Calculated properties

- a vacancy of Mo beside O on Te's site in free-standing monolayer 2H-MoTe2: rev-vdW-DF2 (remark: not checked against measurements) binding energy of the complex (neutral pair from neutral constituents, energy released on pairing) 0.51 eV
- W diffusion along the Σ19 (116)[1-10] symmetric tilt grain boundary in bcc Mo: RPBE (remark: the same calculation in r2SCAN missed its lab check; may depend on the cell's width) migration energy of the W–vacancy pair on Mo sites along [11̄0] 1.16 eV
- amorphous oxide with a metal composition of In:Ga:Zn = 1:4:1, O atom (bonded to 3 Ga and 1 Zn; to 2 Ga and 1 Zn without the defect; 3.34 Å from the defect) at interstitial H (charge -1; as a hydroxyl; nearest metals Ga at 2.5 Å, Zn at 2.5 Å, Ga at 2.5 Å, Ga at 2.5 Å and Ga at 2.7 Å): r2SCAN meta-GGA (remark: not checked against measurements; a learned potential made the glass; metals trap two of the electrons, and in HSE06 such forms are almost never as stable as charge +1; includes a lasting rearrangement of the glass; without the cell's charged background, about 0.2 eV higher per unit of positive charge; with the core hole its sign may differ) O 1s BE shift (initial state only) vs. mean O BE of the defect-free film 0.13 eV, ΔE_B(O 1s, initial state) with respect to the same site in the defect-free cell -0.46 eV
- bare monoclinic HfO2(-111), reaction AlMe2(OiPr) → AlMe(OiPr)* + Me* (dissociative adsorption), 1.31 nm² cell: r²SCAN+rVV10 final-state Al–O bond length (new bond) 1.78 Å, final-state C–Hf bond length (new bond) 2.26 Å
- an extra Co atom in amorphous LaAlO3, charge -1, Fermi level at mid-gap, mean over cells' lowest sites: r²SCAN+rVV10 on r²SCAN geometries (remark: not checked against measurements; a learned potential made the glass) formation energy in the Co-rich limit (bulk Co reference) 3.98 eV, solution energy relative to an isolated Co atom -0.91 eV
- a-GaZnO (Ga:Zn = 1:2), Zn atom (bonded to 4 O at 1.93 to 2.07 Å), sample 6, generated by quenching, no defect introduced: r2SCAN meta-GGA (remark: such values missed their lab check; a learned potential made the glass) ⁶⁷Zn quadrupolar coupling constant C_Q 21.1 MHz, EFG tensor asymmetry 0.28
- a-GeSe, reaction Ge-Ge + H2S → Ge-SH + H-Ge of one molecule with one Ge-Ge bond, at one 2.5 Å bond picked for a low product and as typical, with the attacked Ge bonded to 3 Se and 1 Ge, and the leaving Ge to 4 Ge at angles of 82°, 107° and 112° to the bond: PBE0-D3(BJ) on r²SCAN+rVV10 geometries (remark: a learned potential made the glass) calculated Γ-point band gap of the cell before the molecule is introduced 1.97 eV, calculated zone-center band gap of the supercell with the intact molecule next to the reaction site 1.98 eV, calculated E_LUMO − E_HOMO at Γ for the TS cell 1.82 eV, calculated Γ–Γ gap of the periodic cell in the product configuration 2.14 eV
- hydroxylated α-Al2O3(0001), with 15.3 bridging OH per nm², reaction O-H* + O-Sn(OH)3* → (O)2Sn(OH)2* + H2O (condensation; following O-H* + SnCl4 → O-SnCl3* + HCl and then O-SnCl3* + H2O → O-SnCl2(OH)* + HCl and then O-SnCl2(OH)* + H2O → O-SnCl(OH)2* + HCl and then O-SnCl(OH)2* + H2O → O-Sn(OH)3* + HCl; the grafted Sn is bonded to one O and two OH of the surface), 1.37 nm² cell: r²SCAN+rVV10 ZPE correction to the forward activation energy -0.07 eV, zero-point correction to the reaction energy to the separated products -0.08 eV
- decomposition of adsorbed CHCCCHCO to adsorbed CHCCCH and adsorbed CO on the Rh(100) surface: r²SCAN+rVV10//rev-vdW-DF2 (remark: the same calculation in rev-vdW-DF2 missed its lab check) activation barrier relative to the adsorbed reactant 0.67 eV
- β-gallium oxide, defect pair of a zinc dopant on a gallium site and an indium dopant on a gallium site, charge 0, spin 1/2, on the Ga site with 4 O at a mean 1.84 Å and the Ga site with 6 O at a mean 2.00 Å, about Cs symmetry, nucleus: O with 2 Ga at 1.80 to 1.88 Å and 1 Zn at 1.88 Å, 2.98 Å from the atom with the most spin, mean of 2 alike: r²SCAN on HSE06 geometries (remark: in a test radical the isotropic part was over 25% off the all-electron value) ¹⁷O hyperfine coupling (A_xx + A_yy + A_zz)/3 -5.31 MHz, ¹⁷O dipolar hyperfine coupling T (A∥ = a_iso + 2T) -6.71 MHz
- clean GaN(101̄0) surface after uptake of 4.1 H atoms/nm², reaction H(g) → H(surface), surface area of 0.99 nm² per cell: RPBE//r²SCAN+rVV10 (remark: not checked against measurements) mean ΔE_rxn from zero up to this coverage -3.12 eV
- addition reaction MoO₂Cl₂ + GeH₄ → Mo(GeH₃O)(OH)Cl₂ in the gas phase: r²SCAN-D4//ωB97X-D3(BJ) (remark: not checked against measurements) heat of reaction ΔH at 298 K 24.9 kJ mol⁻¹
- a-InZnO (In:Zn = 1:5), O atom (bonded to 1 In and 3 Zn; 3.68 Å from the defect) at an O vacancy (charge 0; the missing O was bonded to 4 Zn; nearest metals Zn at 1.7 Å, Zn at 1.8 Å, Zn at 1.9 Å, Zn at 2.1 Å and Zn at 3.2 Å): r2SCAN meta-GGA (remark: not checked against measurements; a learned potential made the glass; it may ionize in a larger cell; with the core hole its sign may differ) O 1s BE shift (initial state only) vs. mean O BE of the defect-free film 0.07 eV, ΔE_B(O 1s, initial state) with respect to the same site in the defect-free cell -0.01 eV
- wurtzite aluminum nitride [P6₃mc, #186], defect pair of a scandium dopant on an aluminum site and a calcium dopant on an aluminum site, charge 0, spin 1/2, about C1 symmetry, nucleus: Sc with 5 N at 2.01 to 2.88 Å, part of the defect, 4.0 Å from the atom with the most spin: HSE06 hybrid DFT spin density integrated over the atom's Voronoi cell 0.001 electrons, d-orbital spin population in the atom's PAW sphere 0.001 electrons
- amorphous In-Ga-Zn oxide (In:Ga:Zn = 2:1:3), In atom (bonded to 6 O; to 5 O without the defect; 3.15 Å from the defect) at interstitial H (charge -1; as H on metal; nearest metals Ga at 1.6 Å, Zn at 1.9 Å, Zn at 3.1 Å, In at 3.2 Å and In at 3.3 Å): HSE06 on r²SCAN geometries (remark: such values missed their lab check, which had only other elements; a learned potential made the glass; usually not the lowest form at this charge; includes a lasting rearrangement of the glass) QCC C_Q for In-115 -439 MHz
- gas-phase dissociative ionization e⁻ + TeH(NMe2) → TeH + NMe2⁺ (rearranged) + 2 e⁻: CCSD(T)//ωB97X-D3(BJ) (remark: not checked against measurements) minimum energy thermochemically required for the reaction at 0 K 7.44 eV
- a-GaZnO (Ga:Zn = 1:1), Ga atom (bonded to 4 O; 3.97 Å from the defect) at an O vacancy holding two H (charge 0; as two H on metals; the missing O was bonded to 2 Ga and 1 Zn; nearest metals Ga at 1.7 Å, Ga at 2.9 Å, Ga at 3.1 Å, Zn at 3.6 Å and Ga at 3.7 Å): r2SCAN meta-GGA (remark: not checked against measurements; a learned potential made the glass; includes a lasting rearrangement of the glass; with the core hole its sign may differ) Ga 1s BE shift (initial state only) vs. mean Ga BE of the defect-free film -0.26 eV, ΔE_B(Ga 1s, initial state) with respect to the same site in the defect-free cell 0.07 eV
- displacement of H₂O from [Co(C₃H₄N₂)(H₂O)₅]³⁺ by C₃H₄N₂ to form [Co(C₃H₄N₂)₂(H₂O)₄]³⁺ in aqueous solution, ligand, in any protonation state: pyrazole: r²SCAN-D4/SMD//B3LYP-D4 with no outer waters (remark: the same calculation in ωB97M-V/SMD missed its lab check; the method's mean absolute error on like measurements is 10.1 log units) lg K for complex formation at 25 °C 7.6
- pristine W(110) slab, band of the skeletal bend at N bonded to two C and two W (mixed with the rock of CH3 bonded to N; the highest in wavenumber of 3 such; one mode per cell) at the reacting site after the step SiMe3(NMe2) → SiMe3* + NMe2*, in-plane cell area of 1.1 nm²: r²SCAN+rVV10 (remark: not checked against measurements; the product may have lower forms) IR intensity per cell with the field normal to the surface 0.0 km/mol
- Ge(111)-H surface with 6.4 nm⁻² of additional adsorbed H on top of one H per top Ge atom, reaction H(g) → H(surface), surface area of 1.25 nm² per cell: HSE06//r²SCAN+rVV10 (remark: r2SCAN+rVV10 missed its lab check on metals; a rebuilt layer, which a real surface needn't reach) mean ΔE_rxn from zero up to this coverage -2.07 eV
- pristine titanium (0001) substrate, C atom (in C3H7O; bonded to H, O and 2 C) of reacted iPrOH (split into C3H7O (on Ti) and H (on Ti)), adsorbate coverage of 0.84 per nm²: RPBE ΔSCF on r²SCAN+rVV10 geometries (remark: not checked against measurements; other products may be lower) core-level C 1s binding-energy shift (relative to C bonded to H, O and 2 C in gaseous iPrOH, after adding the adsorbate-free surface's work function) -1.15 eV
- amorphous oxide with a metal composition of In:Ga:Zn = 5:1:6, O atom (bonded to 1 In and 3 Zn; 3.77 Å from the defect) at an O vacancy with one H 2.6 Å away (charge -1; as H on metal; the missing O was bonded to 2 In and 2 Zn; the metals nearest to the vacant site are In at 1.6 Å, In at 1.9 Å, Zn at 2.6 Å, Zn at 2.7 Å and Zn at 2.9 Å): r2SCAN meta-GGA (remark: such values missed their lab check; a learned potential made the glass; it may ionize in a larger cell; metals trap two of the electrons, and in HSE06 such forms are almost never as stable as charge +1) ¹⁷O quadrupolar coupling constant C_Q -3.40 MHz, EFG tensor asymmetry 0.49
- ordered Ga₀.₅Al₀.₅Sb [P4̄m2, #115], iridium dopant on an aluminum site, alloy with ordered site occupancies, growth conditions best suited to forming the defect, μ_Ir − μ_Ir(elemental) = -1.59 eV, μ_Al − μ_Al(elemental) = -0.48 eV: r²SCAN+rVV10 with HSE06 band edges (remark: the defect may not keep this charge in a larger cell; not checked against measurements) formation energy at the VBM for charge state +2 3.26 eV
- β-Si3N4 [P63/m], Hg on Si's site, charge +1, spin 3/2, about C1 symmetry, nucleus: Si with 4 N at 1.71 to 1.75 Å, 4.2 Å from the atom with the most spin, mean of 2 alike: DD-PBE0 on HSE06 geometries (remark: the ground state is unsure; the isotropic part lacks core polarization) A_iso(²⁹Si) 8.79 MHz, b(²⁹Si) (A∥ = a + 2b) 0.15 MHz